* Rb2CaSnTe4 [I-42m]: HSE volume 39 Å³ per atom